Simulation summary

Ti3Mn in Immm, orthorhombic, at 1.5 GPa; DFT (PBEsol); lowest optical phonon at the zone centre (negative if imaginary) 96.75 cm⁻¹
Rb3CrO3F3 in R3, rhombohedral, using the Rb3MoO3F3 cell parameters; DFT (PBEsol); lowest optical phonon at the zone centre (negative if imaginary) 61.44 cm⁻¹
Nb4V2C3 in P31m, trigonal; SevenNet-l3i5 (machine-learned potential); lowest optical phonon at the zone centre (negative if imaginary) 150.6 cm⁻¹
InSbTe4 in C2/m, monoclinic; PET-OMAD-S (machine-learned potential); lowest optical phonon at the zone centre (negative if imaginary) 47.10 cm⁻¹
GaAl2N3 in P-3m1, trigonal; DFT (PBEsol); lowest optical phonon at the zone centre (negative if imaginary) 168.2 cm⁻¹; mean lattice thermal conductivity at 300 K 19.62 W/(m K); lattice thermal conductivity along the c axis at 300 K 17.07 W/(m K); mean lattice thermal conductivity at 300 K with a single isotope of each element 19.74 W/(m K)
LaAgCdSb2 in P3m1; DFT (PBEsol); lowest optical phonon at the zone centre (negative if imaginary) 42.14 cm⁻¹
Ga2Al2PAs3 in Fmm2, orthorhombic, ε_biax = +0.75% in the (001) plane; DFT (r2SCAN); lowest optical phonon at the zone centre (negative if imaginary) 98.30 cm⁻¹; mean electronic relative permittivity 9.415; long-wavelength refractive index (mean over directions) 3.068
Sc3MgGa2 in P4/mmm; hybrid DFT (HSE06); lowest optical phonon at the zone centre (negative if imaginary) 105.3 cm⁻¹
Sr6SeTe3S2 in C2, monoclinic; PET-MAD-S 1.6 (machine-learned potential); lowest optical phonon at the zone centre (negative if imaginary) 63.46 cm⁻¹
InGaAs2 in Cm, +1.5% biaxial strain in the (001) plane, other dimensions held; DFT (PBEsol); lowest optical phonon at the zone centre (negative if imaginary) 42.07 cm⁻¹
CrB-type ZrAl in Cmcm, orthorhombic; PET-OMat-S (machine-learned potential); lowest optical phonon at the zone centre (negative if imaginary) 117.7 cm⁻¹
Sc5Nb2O12 in C2/m, monoclinic, ε_biax = -1.5% in the (100) plane; DFT (r2SCAN); lowest optical phonon at the zone centre (negative if imaginary) 94.06 cm⁻¹
CuY3N2S2 in P-4m2; DFT (r2SCAN); lowest optical phonon at the zone centre (negative if imaginary) 49.43 cm⁻¹
SnTaAsO6 in P312, trigonal; hybrid DFT (HSE06); lowest optical phonon at the zone centre (negative if imaginary) -198.0 cm⁻¹
Ni2AuPb in P4/mmm, tetragonal; DFT (PBEsol); lowest optical phonon at the zone centre (negative if imaginary) 38.67 cm⁻¹
Ba2AlAsO6 in Fm-3m, cubic; DFT (PBEsol); lowest optical phonon at the zone centre (negative if imaginary) 149.8 cm⁻¹; birefringence (extraordinary less ordinary index) 0.000